- Ru (0001), bare, reaction Ru(tmm)(CO)3 → C7H5O3Ru* + H* (by C-H scission; Ru(tmm)(CO)3 = tricarbonyl(trimethylenemethane)ruthenium) at a full inhibitor layer of phenylphosphonic acid (bound by PhPO3H2 → PC6H6O3* + ½ H2; 1.9 per nm²), in-plane cell area 1.57 nm²: optB88-vdW//r²SCAN+rVV10 (remark: not checked against measurements; the inhibitors move aside, over an unknown barrier) final-state energy with products adsorbed, relative to reactants at infinite separation 0.70 eV
- methylated amorphous SiO2 (a model of SiOCH), with 2.8 Si-CH3 and 1.4 OH per nm², carrying the product of O-H* + Ru(dmpd)2 → O-Ru(dmpd)* + Hdmpd, reaction Ru(dmpd)* + H2 → RuH(dmpd)* + H* (with that H on an atom that held the fragment), in-plane cell area 1.45 nm²: r²SCAN+rVV10 (remark: one patch of a glass that a learned potential made; the precursor's own reaction is doubtful; the slab may have a lower form) newly formed H-O bond length in the product 0.97 Å, newly formed Ru-H bond length in the product 1.67 Å
- bare TiN(100) surface, reaction C8H17S* + H2 → OctSH + H* at a full inhibitor layer of 1-octanethiol (bound by OctSH → C8H17S* + ½ H2; 5.6 per nm²), 1.78 nm² supercell, gas pressure 10 Pa: transition-state theory on r²SCAN+rVV10 (remark: this method missed its lab check on layers' densities and losses) Arrhenius activation energy of the gaseous product's desorption step, 250 °C 1.48 eV, log10(A_des / s⁻¹) for the gaseous product at 250 °C 21.0, log10 of the first-order rate constant for desorption of the gaseous product in s⁻¹ at 250 °C 6.8
- Cu (111), bare, tricarbonyl(trimethylenemethane)ruthenium adsorbed, in-plane cell area 0.88 nm²: r²SCAN+rVV10 (remark: a lower, reacted state exists) adsorption energy for molecular (undissociated) adsorption, negative if favourable -0.74 eV
- aminated m-HfO2(001) (3.8 μ-NH2 and 3.8 μ-OH per nm²), reaction O-H* + MoF6 → O-MoF5* + HF, 1.06 nm² supercell, gas pressure 10 Pa: transition-state theory on r²SCAN+rVV10 (remark: not checked against measurements; the slab has a lower form) Arrhenius activation energy of the gaseous product's desorption step, 250 °C 0.72 eV, log10(A_des / s⁻¹) for the gaseous product at 250 °C 16.4, log10 of the first-order rate constant for desorption of the gaseous product in s⁻¹ at 250 °C 9.5
- W (110), bare, reaction C11H19O2* + H2 → Hthd + H* at a full inhibitor layer of 2,2,6,6-tetramethyl-3,5-heptanedione (enol) (bound by Hthd → C11H19O2* + ½ H2; 1.3 per nm²), 1.48 nm² supercell, gas pressure 10 Pa: transition-state theory on optB88-vdW//r²SCAN+rVV10 (remark: r2SCAN+rVV10 missed its lab check on layers' densities and losses) log10 of the site-normalized net reaction rate in s⁻¹ at 150 °C, with competing channels neglected -28.1, log10 of the site-normalized net reaction rate in s⁻¹ at 250 °C, with competing channels neglected -18.9, log10 of the site-normalized net reaction rate in s⁻¹ at 350 °C, with competing channels neglected -13.7, log10 of the site-normalized net reaction rate in s⁻¹ at 450 °C, with competing channels neglected -10.5
- Mo(110), with half a layer of O in threefold hollows (2×1), reaction Ru(EtCp)2 → C14H17Ru* + H* (by C-H scission, with the H going to the surface's O; Ru(EtCp)2 = bis(ethylcyclopentadienyl)ruthenium), 1.12 nm² cell: r²SCAN+rVV10 newly formed H-O bond length in the product 1.01 Å
- hydroxylated monoclinic ZrO2(-111), with 4.5 bridging OH per nm², carrying the product of Ru(dmbd)(CO)3 → Ru(dmbd)(CO)2* + CO, reaction Ru(dmbd)(CO)2* + H2 → Ru(dmbd)(CO)2(H2) (which leaves the surface), in-plane cell area 1.33 nm²: r²SCAN+rVV10 Ru–H separation at the saddle point for the bond that forms 2.20 Å, d_TS(Ru–O) of the bond cleaved in the reaction 3.10 Å, lower bound on the imaginary frequency along the reaction coordinate at the transition state 135 1/cm, zero-point energy correction to the transition-state energy relative to the separated reactants 0.03 eV